Formula  Space group  Case  Theory  Remark  Result
BN  -  nanosheet, +3% biaxial strain in its plane  Tersoff (force field)  -  ΔE vs. the undeformed cell 50.75 meV per atom; average in-plane stress σ_2D (+ tensile, − compressive) 9.340 N/m
orthorhombic GeTi2O6  C222, No. 21  -  vdW-DF-C09  -  m_e* 2.98 mₑ
ZrRuSi2  Pmc21  -  PET-MAD-S 1.6 (machine-learned potential)  -  G_Hill 83.86 GPa; polycrystalline Young's modulus (Hill) 211.4 GPa; ν (Hill average) 0.261; polycrystalline longitudinal elastic wave velocity v_l 6.296 km/s; polycrystalline transverse sound velocity 3.583 km/s; Debye temperature from elastic wave velocities 472.6 K
trigonal ZrMoN2  P-3m1, No. 164  +1.5% biaxial strain in the (11-20) plane, other dimensions held  PET-MAD-S 1.6 (machine-learned potential)  -  ΔE vs. the undeformed cell 10.33 meV per atom; avg. in-plane stress (+ = tension) 9.543 GPa
cubic YPtSn  F-43m, No. 216  -  PET-OMat-S (machine-learned potential)  -  G_Hill 14.99 GPa; polycrystalline Young's modulus (Hill) 42.45 GPa; elastic constant C11 118.4 GPa; elastic constant C12 66.47 GPa; elastic constant C44 10.20 GPa; ν (Hill average) 0.416
3R-NbS2  R3m  -  LDA (VWN)  -  DOS within ~0.2 eV of E_F 0.860 states/eV per atom; mean magnitude of the group velocity on the Fermi surface 2.542 10⁵ m/s
ZrSeTe  -  nanosheet  PET-MAD-S 1.6 (machine-learned potential)  -  mean 2D Young's modulus 38.76 N/m
cubic Mn3Ni5  Im-3m, No. 229  -  PET-OMat-S (machine-learned potential)  without LO-TO splitting  highest-frequency Γ mode without LO–TO splitting 288 cm-1
AlBN2  Amm2  at 0.5 GPa  DFT-LDA  doubtful  hole effective mass (harmonic mean over directions) 1.108 mₑ
orthorhombic Pt2GeSi  Pmc2_1, No. 26  -  LAK  -  DOS within ~0.4 eV of E_F 0.223 states/eV per atom
trigonal In3Te2S  P-3m1, No. 164  -1.5% biaxial strain in the (0001) plane  DFT (PBE)  -  DOS within ~0.2 eV of E_F 0.428 states/eV per atom; ΔE vs. the undeformed cell 2.268 meV per atom; avg. in-plane stress (+ = tension) -0.947 GPa
monoclinic FeOCl  P2/c, No. 13  +0.5% uniaxial strain along [100]  DFT-LDA  -  max. atomic spin moment m_s 3.776 μ_B
Zn2NBr  -  sheet  DFT-LDA  -  EA 3.14 eV
monoclinic HfWO5  Pm, No. 6  -1.5% biaxial strain in the (100) plane  DFT (PBEsol)  -  calculated band gap E_g 0.75 eV
tetragonal KMgBi  P4/nmm, No. 129  +0.75% shear strain between [100] and [001]  DFT (PBE)  without LO-TO splitting  highest-frequency Γ mode without LO–TO splitting 242 cm-1
TiSnSe4  -  nanosheet, +0.8% biaxial strain in its plane  DFT (PBE)  doubtful  DOS within ~0.2 eV of E_F 0.235 states/eV per atom
tetragonal FeCo3PtNi3  P-4m2, No. 115  -  vdW-DF-cx  -  formation energy -0.03 eV atom⁻¹
TaRuNiCo  Pmmm  -  PET-OMat-S (machine-learned potential)  -  formation energy -0.27 eV atom⁻¹
Sn3N4  I-43d  at 15 GPa  r2SCAN meta-GGA  -  m_e* 0.13 mₑ
hexagonal Ta3Al3C5  P6_3/mmc, No. 194  -  DFT (PBE)  -  atomic volume 11.2 Å³ per atom
Ga4Al4As7Sb  Pm  -3% uniaxial strain along [001]  PET-OMAD-S (machine-learned potential)  -  atomic volume 23.1 Å³ per atom
tetragonal LaTaO4  P-4m2, No. 115  -  GW (G0W0@PBE)  -  calculated band gap E_g 3.32 eV
monoclinic BiSbSe3  P2_1/m, No. 11  -  optB88-vdW  -  atomic volume 29.5 Å³ per atom
rhombohedral InBPSb  R3m, No. 160  at 3 GPa  DFT (PBEsol)  -  length of lattice vector a 3.852 Å; lattice parameter c 19.40 Å; mass density 5.562 g/cm³; average nearest-neighbor distance 2.168 Å; shortest bond length from In to its first coordination sphere 2.459 Å; distance from In to its farthest first-shell neighbor 2.761 Å
Cu2GaAlO4  P-3m1  -  r2SCAN+rVV10  -  bulk modulus B 186 GPa
hexagonal Ru2Cu3Al3  P-6m2, No. 187  -  DFT (PBE)  -  atomic volume 14.6 Å³ per atom
tetragonal Ir5Sn7  I4mm, No. 107  -  DFT (PBE)  doubtful  DOS within ~0.4 eV of E_F 0.370 states/eV per atom
Ir4GeSi3  Pm  -  AM05  -  DOS within ~0.2 eV of E_F 0.479 states/eV per atom
Th2N2Te  I4/mmm  -  DFT-LDA  -  m_e* 0.47 mₑ
cubic YCd  Pm-3m, No. 221  -  DFT (PBEsol)  without LO-TO splitting  highest-frequency Γ mode without LO–TO splitting 130 cm-1
orthorhombic Mn5FeGe2  Amm2, No. 38  -  DFT-LDA  -  net magnetic moment μ 1.68 μB/atom
ScTeCl  -  nanosheet, -2% uniaxial strain along a shortest lattice vector  r2SCAN+rVV10  -  ionization potential (IP) 7.28 eV